First-principles data

Crystal & Symmetry & Method & Remark & Energy of formation [eV per atom] \\
\hline
Ga$_{5}$InB$_{2}$As$_{8}$ & R3m, #160 & r2SCAN & - & -0.18 \\
PtCoGeSi & Pmc2$_{1}$, #26 & PET-OMat-S (machine-learned potential) & - & -0.48 \\
TiNbW2Al12 & Pmmm & TM & doubtful: it includes the strain energy of another functional's geometry & -0.29 \\
AlSc$_{2}$CSn & P4/mmm, #123 & vdW-DF & doubtful: it includes the strain energy of another functional's geometry & -0.56 \\
GaCaP$_{2}$O$_{8}$ & C2/m, #12 & MACE-MPA-0 (machine-learned potential) & - & -2.41 \\
Co$_{2}$Mn$_{2}$Hf$_{3}$ & C2/m, #12 & PBEsol & - & 0.06 \\
Ni$_{3}$Pt$_{2}$Fe$_{3}$Mn$_{2}$ & P4/mmm, #123 & WC & doubtful: it includes the strain energy of another functional's geometry & -0.10 \\
ZnPt$_{6}$Fe & P4/mmm, #123 & rMS-RPBEl & doubtful: it includes the strain energy of another functional's geometry & -0.32 \\
Co$_{8}$W$_{3}$Ta & P-4m2, #115 & PBEsol & - & -0.09 \\
CaBaTe$_{2}$ & P4/mmm, #123 & PET-OMAD-S (machine-learned potential) & - & -1.63 \\
GaInRh$_{4}$La$_{4}$ & C2/m, #12 & SevenNet-l3i5 (machine-learned potential) & - & -0.80 \\
CaCu$_{2}$SiTe$_{4}$ & I-42m, #121 & r2SCAN & - & -0.48 \\